First-principles data

crystal	space group	case	theory	remark	result
RhCl(CO)₂* dissociation into RhCl(CO)* and CO* on Al-precovered Rh(111) (11.9 Al/nm²)	-	surface cell area 1.01 nm²	harmonic transition-state theory on rev-vdW-DF2	this method missed its lab check on clean surfaces' barriers; the search may have missed a lower arrangement of the layer; may be too fast, as any rise to the separated fragments isn't counted	log10 γ at 300 °C, γ = reaction probability per gas-surface collision 0.0
pristine α-Al₂O₃(0001)	-	ordered monolayer of the carboxylic acid C7H5F9O2 (R-COOH → RCOO* + H*, R = 1H,1H,2H,2H-perfluorohexyl, H* on a surface anion), grafting density 2.04 molecules/nm², 2 per simulation cell	rev-vdW-DF2	this kind of calculation missed its lab check; such changes were mostly too negative; includes a rearrangement of the surface; a surface atom has sunk, which raises the work function, and another form may be as low	coating-induced work function change Δφ from the vacuum level shift under flat-band conditions -0.31 eV
baddeleyite-type HfO₂	-	Li-Sr pair (Liᵢ–Sr_{Hf}), charge 0, spin 1/2, about C1 symmetry, nucleus: Hf with 7 O at 2.02 to 2.21 Å, 2.2 Å from the atom with the most spin	r²SCAN on HSE06 geometries	this charge is never the stable one; the isotropic part lacks core polarization	Hf-177 isotropic HFCC -9.71 MHz; ¹⁷⁷Hf anisotropic hyperfine parameter b (A∥ = a + 2b) -0.36 MHz
4H-CSi	-	substitutional Mn on the Si site (Mn_{Si}), 4H structure, k site of the Si sublattice, defect charge -1, 4 unpaired spins	DFT-HSE06	its small supercell probably lowers the symmetry; rough, as its electronic state depends on the k-points	on-site spring constant k_min of manganese in the most compliant direction 13.2 eV/Å²; Mn self-force constant in the principal direction of intermediate stiffness 18.1 eV/Å²; on-site force constant of Mn along the stiffest direction 18.6 eV/Å²
polar orthorhombic (Pca21) HfO2 with Mg on 6.25% of the cation sites and compensating vacancies on 3.12% of the O sites	-	(001) film at -2% biaxial strain, one quasi-random Hf30Mg2O62 cell, uniform polarization reversal with oxygen crossing the cation planes, through Pbcm	DFT-r2SCAN	the same calculation in r2SCAN+rVV10 missed its lab check; real films switch at far lower fields	homogeneous-switching coercive field from the path's steepest slope, forward 27.2 MV/cm; backward-switching intrinsic Ec, from the steepest gradient of the energy–polarization path 16.4 MV/cm
an O vacancy near the interface of amorphous La2O3 on amorphous HfO2	-	0.5 Å into the amorphous HfO2 from interface 1, total charge 0, reaction: the O vacancy + H2 → 2 H on its cations	HISS	one path at one site in one model; may include a change elsewhere in the stack; not checked against measurements	energy of the final state with respect to the neutral site plus free H₂ -1.91 eV
amorphous gallium zinc oxide (2:1 Ga:Zn) with one O replaced by F	-	relative to half a molecule each of F₂ and O₂, electron chemical potential at the CBM, O site originally bonded to Ga at 1.89, 1.93 and 1.96 Å	DFT-HSE06	a learned potential made the glass; not checked against measurements; one site in one model; includes a lasting rearrangement of the glass	formation energy in charge state +1 -0.58 eV
shorted metal/Al₀.₆₇Sc₀.₃₃N/metal structure ((0001)-oriented wurtzite film, Ru(0001) electrodes)	-	8 cation planes thick, ordered alloy with zigzag chains of the rarer cation, hcp Ru strained to fit the film, abrupt single-domain model, polarized from bottom to top, with one N moved from the film's outermost layer into the electrode at the top interface, one per 83 Å², neutral cell	RPBE on r²SCAN+rVV10 geometries	not checked against measurements	E(N moved into electrode) − E(N on its original site) 2.95 eV
Ni₂Si	Pnma	free-standing [100] nanowire (d = 0.47 nm), 8 atoms/cell, cell formula Ni₅Si₃	PBEsol on rescaled r²SCAN geometries	functionals differ widely on its moments	largest local magnetic moment on any atom 0.21 Bohr magnetons; minimum atomic magnetic moment m_min (negative when opposite to the largest moment) 0.00 Bohr magnetons; Σμ_i over all atoms in the 8-atom cell 0.43 Bohr magnetons
zinc-blende GaP	F-43m	Si on Ga's site next to Zn on Ga's site, in its lowest form at each charge	DFT-HSE06	not checked against measurements	lowest eigenvalue of the elastic dipole tensor in charge state 0 (positive for lattice expansion) -2.7 eV; intermediate eigenvalue of the elastic dipole tensor in charge state 0 (positive for lattice expansion) -2.5 eV; highest principal component of the elastic dipole tensor, P_max (charge state 0, positive for expansion of the host) -2.3 eV
single Pd atom inserted into an amorphous SiCN:H network with 39 at.% H	-	net charge 0, mean of the cells	r²SCAN+rVV10 on r²SCAN geometries	not checked against measurements; the glass is a bond-switching model	Em (10 Å, from lowest-energy site) 1.61 eV
missing Si atom near the Al₂O₃/4H-SiC(0001) interface	-	1.4 Å into the 4H-SiC from interface 2, the C face, (000-1), of 4H-SiC against Al2O3, at a site bonded to 4 C, Fermi level at the VBM of 4H-SiC, against Si	HISS	one site in one model; the defect moves or rebonds away from this site; includes a wider rearrangement of the stack; not converged with the cell's size; not checked against measurements	defect formation energy in charge state +2 -2.04 eV